DFT results

hafnium dioxide (HfO₂) [Pca2₁, orthorhombic], Hf-site Ti, minimum-energy configuration at every charge state by DD-r²SCAN (remark: the supercell may bias an open shell's anisotropy; not checked against measurements) => strain derivative of the defect formation energy, dE_f/dε, for biaxial tension in the (001) plane, q = -1, EF at the VBM 34 meV/%, linear coefficient of E_f(ε) for uniaxial stress in the [100] direction, ε > 0 in tension, charge state -1, εF at the VBM 24 meV/%
non-crystalline In–Ga–Zn oxide with [In]:[Ga]:[Zn] = 3:1:2, In atom (neighbours O at 2.05, 2.08, 2.20 and 2.29 Å; nearest metal In at 3.23 Å; 1.92 Å from the defect) with the most spin in its sphere at an O vacancy (charge +1; the missing O was bonded to 2 In and 1 Ga; nearest metals In at 1.9 Å, In at 2.1 Å, Ga at 2.3 Å, In at 3.3 Å and In at 3.7 Å) by r2SCAN (remark: not checked against measurements; a learned potential made the glass; it may ionize in a larger cell; this method's Ga and In couplings were 30 to 70% too small in two measured radicals; the isotropic part lacks core polarization; this form is never the stable one in HSE06) => isotropic hyperfine parameter a for In-115 1593 MHz, ¹¹⁵In A-tensor principal value (smallest by absolute value) 1528 MHz, intermediate-magnitude principal value of the ¹¹⁵In hyperfine tensor 1535 MHz, ¹¹⁵In hyperfine coupling tensor principal component (largest in magnitude) 1715 MHz